DFT results

r2SCAN meta-GGA gives Zr substituting for Al at the Σ9 (221)[1-10] symmetric tilt grain boundary in CsCl-type NiAl (one Zr per 0.25 nm² of grain boundary, 0 K tensile test along the boundary normal without Poisson contraction, 56-site bicrystal, smallest width 4.0 Å, boundary separation 14 Å, strain referenced to the pristine bicrystal length, tensile positive) (remark: a lower structure of the boundary may exist; a rearranged structure's, as it has already given way in part) a normal stress at 18% elongation of 20.7 GPa, a normal stress at 21% elongation of 21.8 GPa and a normal stress at 22.5% elongation of 21.9 GPa.

LAK on r2SCAN geometries predicts that an O atom (bonded to 3 In and 1 Ga; 3.51 Å from the defect) at an O vacancy holding one H (charge +1; as H on metal; the missing O was bonded to 2 In and 1 Ga; nearest metals In at 2.0 Å, In at 2.1 Å, Ga at 2.8 Å, In at 3.1 Å and Ga at 3.2 Å) in non-crystalline In-Ga oxide of metal composition In:Ga = 2:1 (remark: such values missed their lab check; a learned potential made the glass; includes a lasting rearrangement of the glass) has a ¹⁷O QCC (C_Q) of -2.85 MHz.

rev-vdW-DF2 with spin-orbit coupling gives an α-In2Se3 vdW bilayer stacked AcBbA BcCaB with fourfold coordination in the two inner cation planes (-1% in-plane biaxial strain, sites labeled bottom to top, uppercase for anions and lowercase for cations) (remark: not checked against measurements; a layer's own planes slip at some shifts, so it may keep its form only by symmetry) an average electrostatic potential at the top-layer atoms relative to the bottom-layer atoms of -14.5 mV.

RPBE-D3//r2SCAN+rVV10 gives RuO4 on fluorinated m-HfO2(001) (7.6 bridging F/nm²) (molecularly adsorbed at 0.95 per nm²) (remark: not checked against measurements; one of several forms of this termination; the surface is metastable, as it has a lower form) an E_slab+ads − E_slab − E_ads,free of -0.61 eV.

optB88-vdW//r2SCAN+rVV10 predicts that the reaction RuO4 → RuO3* + O* at a full inhibitor layer of hexafluoroacetylacetone (enol) (bound by Hhfac → C5HO2F6* + ½ H2; 2.5 per nm²), less one molecule per cell, on pristine Ru(0001) (1.57 nm² periodic slab model) (remark: not checked against measurements; from a constrained structure, not a true saddle; the inhibitors move aside, over an unknown barrier) has a ΔE‡ relative to the separated reactants of -3.62 eV, a ΔE‡ (from the adsorbed state) of 0.45 eV and an inhibitor-induced shift in transition-state energy (inhibited minus uninhibited surface, each at its best site) of 0.94 eV.

DD-r2SCAN gives N on Si's site in diamond cubic Si (Fd-3m) (in its lowest form at each charge) a lowest eigenvalue of the elastic dipole tensor in charge state -1, with the Fermi level at the VBM (positive for lattice expansion) of -20.3 eV, an intermediate principal value of the force dipole tensor (elastic dipole, positive for dilation of the crystal) in the -1 charge state, EF at the valence band top of -20.3 eV and a highest elastic dipole principal value for the defect with charge -1, Fermi level at the top of the valence band (expansion positive) of 1.0 eV.

DFT (PBEsol) gives Rh_2 on clean RuAl(110) (non-reacted adsorption configuration) (remark: the same calculation in r2SCAN+rVV10 missed its lab check) an energy of the heaped or upright form less the flat-lying form of 3.31 eV.

ωB97X-D3(BJ) gives the transition state of the gas-phase reaction HfCpCl3 + cyclo[NHSiH2NHSiH2] → Hf(NHSiH2NHSiH2Cl)CpCl2 (singlet path; second reactant: a molecular model of a silazane ring of two Si; surface modeled: silicon nitride) a magnitude of the imaginary vibrational frequency of 61 1/cm and a net Hirshfeld charge on the first reactant moiety of 0.08 e.

LAK ΔSCF on r2SCAN geometries predicts that an O atom (neighbours Ga at 1.83 Å (which has 4 O), Ga at 1.92 Å (4 O), In at 2.28 Å (4 O); 2.8 Å from the defect) at an O vacancy (charge 0; the missing O was bonded to 2 In and 2 Ga; nearest metals In at 1.6 Å, Ga at 2.0 Å, Ga at 2.4 Å, In at 2.6 Å and Zn at 2.9 Å) in amorphous InGaZnO4 (remark: not checked against measurements; a learned potential made the glass) has an O 1s core-level binding energy shift relative to the O average in the defect-free film of -0.74 eV.

r2SCAN+rVV10 gives wurtzite-structure AlN containing 16.7 at.% magnesium and 8.33 at.% tantalum relative to total cations (zero stress, one Al36Mg8Ta4N48 special quasirandom structure (SQS)) (remark: the same calculation in HSE06 missed its lab check) a calculated bandgap (counting any defect levels) of 2.3 eV.

r2SCAN + T-matrix and Boltzmann transport gives a Sn_Si center in β-silicon nitride (q = -2, Sn relaxed into a vacancy–Sn_i-like complex, phonon–electron scattering omitted, n_def = 1 × 10^20 cm^-3, directional avg.) (remark: this method missed its lab check on dopants that give free carriers; the defect's scattering is probably a little low; this method makes the pure crystal's conductivity far too high) a phonon thermal conductivity at room temperature with mean free paths limited to 20 nm by boundary scattering of 15.8 W/(m·K), a phonon thermal conductivity at room temperature with mean free paths limited to 100 nm by boundary scattering of 27.3 W/(m·K) and a phonon thermal conductivity at room temperature with mean free paths limited to 1000 nm by boundary scattering of 40.8 W/(m·K).

r2SCAN+rVV10 gives the reaction AlMe2(OiPr) → AlMe(OiPr)* + Me* (AlMe2(OiPr) = isopropoxodimethylaluminium) at a full inhibitor layer of butanethiol (bound by BuSH → C4H9S* + ½ H2; 6.1 per nm²), less one molecule per cell, on pristine Cu(111) (1.48 nm² periodic slab model) (remark: not checked against measurements) a ΔE‡ relative to the separated reactants of 0.39 eV, a ΔE‡ (from the adsorbed state) of 1.29 eV, an inhibitor-induced shift in transition-state energy (inhibited minus uninhibited surface, each at its best site) of 1.63 eV and an energy change of reaction from isolated reactants to adsorbed products of -0.35 eV.

HSE06-D3(BJ)//r2SCAN+rVV10 gives the etch step *Zn + *SH + HBr(g) → *Zn-Br + H2S(g) (HBr turning SH into H2S) on zinc-blende ZnS(110), with one H2S for each top Zn, a third of them split into SH and H (in-plane supercell area: 1.22 nm2) (remark: not checked against measurements; a barrierless path may exist; the reference surface relaxed to a lower form; the saddle covers only part of the step) an ETS − E_intermediate of 0.41 eV and a saddle-point energy relative to the separated reactants of -0.14 eV.

scalar-relativistic r2SCAN gives a single gas-phase pair of neutral Cl and Pb atoms (collision: head-on, energy: CM frame, electronic state: lowest found) (remark: not checked against measurements; lacks spin-orbit coupling, which matters here) a closest-approach distance at 1 eV of 1.862 Å, a closest-approach distance at 3 eV of 1.791 Å, a closest-approach distance at 10 eV of 1.634 Å, a closest-approach distance at 30 eV of 1.416 Å and a closest-approach distance at 100 eV of 1.125 Å.

r2SCAN-D4//ωB97X-D3(BJ) predicts that gaseous ZnMe(NiPr2) (name: (diisopropylamido)(methyl)zinc) (remark: not checked against measurements) has a vertical ionisation energy (VIE) of 7.06 eV and an adiabatic ionisation potential (AIP) of 6.84 eV.

r2SCAN-D4//ωB97X-D3(BJ) gives gaseous GaOI (name: iodooxogallium) (remark: not checked against measurements; probably a little low, as the bonds to iodine come out too short) a vertical electron affinity of 0.93 eV and a VDE (anion) of 2.92 eV.